{"compound": "rhombohedral PdNi₃(112̄0) surface", "space_group": "R3̄m", "system": "7.7 Å film", "method": "MEAM (force field)", "surface energy [J/m2]": 1.76}
{"compound": "trigonal HfZrSbAs(112̄0) surface", "space_group": "P3̄m1", "system": "5.8 Å film", "method": "GGA-PBEsol", "surface energy [J/m2]": 1.60}
{"compound": "tetragonal Ti₂TaNbCo₁₂", "space_group": "P4/mmm", "system": "neutral missing Co atom (next to 8 Co, 2 Ta and 2 Ti), 32-atom cell, from the pure elements", "method": "PET-OMat-S (machine-learned potential)", "defect formation energy [eV]": 1.85}
{"compound": "tetragonal MnFe₂ZnN", "space_group": "P4/mmm", "system": "Ni-for-Fe substitution, 1 in 12", "method": "SevenNet-l3i5 (machine-learned potential)", "substitution energy [eV]": -0.25}
{"compound": "orthorhombic ordered K₁.₂₅Na₀.₇₅O", "space_group": "Imm2", "method": "HSE", "mean distance from Na to its 3 nearest neighbours [Å]": 2.356}
{"compound": "monoclinic PtSeTe(010) surface", "space_group": "P2₁/m", "system": "7.8 Å film", "method": "GGA-PBEsol", "mean distance to the nearest neighbour [Å]": 2.491, "distance between the film's outermost nuclei [Å]": 6.051, "shortest distance between two atoms [Å]": 2.383}
{"compound": "monoclinic Y₂Ir₃Si₅", "space_group": "C2/c", "system": "Ga-for-Si substitution (site 3 of 3), 1 in 20", "method": "HSE", "remark": "doubtful: the cell isn't fully relaxed", "substitution energy [eV]": 0.52}
{"compound": "orthorhombic CrPdAs(001) surface", "space_group": "Pnma", "system": "3.8 Å film", "method": "HSE", "density of states within about 0.2 eV of the Fermi level [states/eV per atom]": 0.452, "spin polarisation near the Fermi level [%]": 14.07, "largest spin moment on one atom [μB]": 3.823}